First-principles data

Calculations on a cubic GaSb(110) slab with r2SCAN+rVV10 yield a surface formation energy of 0.69 J m-2.
Calculations on Fe3SnC (space group Pm-3m) with PBEsol yield a rigidity modulus of 152 GPa and an elastic modulus of 379 GPa.
Calculations on tetragonal Ti8SrBa7O24 (space group #107) with r2SCAN+U yield a density of 5.87 g cm⁻³ and a decomposition energy ΔE_d (compound minus competing phases) of 3 meV/atom.
Calculations on cubic InMg3N (space group #221) with HSE06 yield a calculated E_gap of 0.00 eV.